With HSE, we obtain for orthorhombic FGdO<sub>5</sub>U<sub>2</sub> (Imm2) a formation energy from the elements of -3.82 eV atom⁻¹.

Calculations on orthorhombic Br<sub>2</sub>MoO<sub>2</sub> (Fmm2) with rev-vdW-DF2 yield a ρ<sub>calc</sub> of 4.22 g cm⁻³ and a signed distance to the hull of all other phases (positive above) of -29 meV/atom.

With r2SCAN+rVV10, we obtain for triclinic Fe<sub>6</sub>Mn<sub>2</sub>O<sub>11</sub> (P1) a formation energy from the elements of -1.72 eV atom⁻¹.

With GGA-PBEsol, we obtain for Fe2VAl (Fm-3m) a magnetic moment of 0.00 Bohr magnetons per atom.

Calculations on PuRu2Si2 (I4/mmm) with r²SCAN yield a ρ<sub>calc</sub> of 9.89 g cm⁻³, a signed distance to the hull of all other phases (positive above) of -139 meV/atom, a crystal binding energy relative to isolated atoms of 5.87 eV atom⁻¹ and a D(E<sub>F</sub>) of 0.45 per eV per atom.

With r²SCAN, we obtain for Li2NiGe (F-43m) a V/N of 12.1 Å³/atom.

Calculations on M'-LuO<sub>4</sub>Ta with r²SCAN yield a ρ<sub>calc</sub> of 9.73 g cm⁻³ and a signed distance to the hull of all other phases (positive above) of -63 meV/atom. Experiment gives LuO4Ta (phase not stated) a density of 9.75 g/cm³.

Calculations on rhombohedral B<sub>6</sub>ScTaZr (R3m) with r²SCAN yield a shear modulus of elasticity of 250 GPa and a Young's modulus of 566 GPa.